vdW-DF2 run on WMo3S4Te4 (space group Pmm2), neutral Te vacancy (next to 3 Mo), 24-atom cell, from the pure elements (remark: doubtful: it includes the strain energy of another functional's geometry) finished: energy of formation = 1.32 eV
BEEF-vdW run on tetragonal YFeSi(100) surface (space group #129), slab thickness = 6.0 Å finished: net magnetization = 0.46 Bohr magnetons per atom
CAM-B3LYP run on tetragonal BeZnTe₂ (space group #115), neutral hydrogen interstitial defect, 32-atom simulation cell finished: calculated largest energy gap near the Fermi level = 3.823 eV, calculated E_gap (HOMO-LUMO) = 3.823 eV, total spin moment per cell = 1 Bohr magnetons, largest atomic spin magnetic moment = 0.170 Bohr magnetons
HSE06 run on rhombohedral RbScTe₂(112̄0) surface (space group #166), slab thickness = 10.6 Å finished: ionisation energy = 4.49 eV